MnTiGeO5 (P-1, no. 2) | HSE06, on the structure from r2SCAN+U | electronic permittivity 4.16
cubic HfV2O7 (Pa-3, no. 205) | r2SCAN+U | electronic permittivity 3.77
Na11AgAl4F24 (R3, no. 146) | DFT (r2SCAN) | electronic permittivity 1.89 | lowest optical vibration at Γ 37 cm⁻¹ | highest vibration at Γ, with the longitudinal shift 674 cm⁻¹ | mean frequency of the polar vibrations 70 cm⁻¹
Fr2Mg2(SO4)3 (P213, no. 198) | hybrid DFT (HSE06) | electronic permittivity 2.54 | lowest optical vibration at Γ 43 cm⁻¹ | highest vibration at Γ, with the longitudinal shift 1249 cm⁻¹
Na14Cu7Ti5Sn2O28 (P-1, no. 2) | HSE06, on the structure from r2SCAN+U | electronic permittivity 3.89
rhombohedral PbNb2O6 (R3m) | r2SCANh | electronic permittivity 5.19 | lowest optical vibration at Γ -21 cm⁻¹ | highest vibration at Γ, with the longitudinal shift 937 cm⁻¹
W15O42(PO4)2 (R-3, no. 148) | DFT (r2SCAN) | electronic permittivity 4.45 | lowest optical vibration at Γ -69 cm⁻¹ | highest vibration at Γ, with the longitudinal shift 1356 cm⁻¹ | largest principal Born charge of W 12.98 e | largest principal refractive index 2.11
Ti3Po2O10 (P1, no. 1) | DFT (r2SCAN) | electronic permittivity 6.17 | lowest optical vibration at Γ 42 cm⁻¹ | highest vibration at Γ, with the longitudinal shift 792 cm⁻¹
ZnBe4(CN2)5 (P42/mmc, no. 131) | r2SCANh | electronic permittivity 2.74 | lowest optical vibration at Γ 26 cm⁻¹ | highest vibration at Γ, with the longitudinal shift 2317 cm⁻¹
LiLuO2 (R-3m, no. 166) | hybrid DFT (HSE06) | electronic permittivity 3.50 | lowest optical vibration at Γ 43 cm⁻¹ | highest vibration at Γ, with the longitudinal shift 597 cm⁻¹
UWO6 (P21) | r2SCAN+U | electronic permittivity 5.09 | lowest optical vibration 59 cm⁻¹ | highest vibration at Γ, with the longitudinal shift 1003 cm⁻¹ | largest principal refractive index 2.31 | largest principal Born charge of W 9.67 e
Na2CuTiO4 (C2/c, no. 15) | HSE06, on the structure from r2SCAN+U | electronic permittivity 3.89